DFT (r2SCAN) predicts that a Si dangling bond back-bonded to three C atoms near the interface of SiO2 on the polar faces of 4H-SiC (model 3) (0.6 Å into the 4H-SiC from interface 1, the Si face, (0001), of 4H-SiC against SiO2, total charge 0, reaction: Si• + HF → Si-F + H) (remark: one path at one site in one model; the released atom ends up bonded, not free; only H's modes are counted, with one too many at the saddle; not checked against measurements) has a forward-barrier shift from zero-point motion with hydrogen of -0.177 eV, a ZPE(TS) − ZPE(initial state), D isotope of -0.125 eV, a zero-point contribution to the barrier of the back reaction with hydrogen of -0.118 eV, a ΔZPE‡_rev (D) of -0.084 eV, a zero-point energy of the products minus that of the reactants, with hydrogen of -0.059 eV and a zero-point energy correction to the reaction energy, with deuterium of -0.042 eV.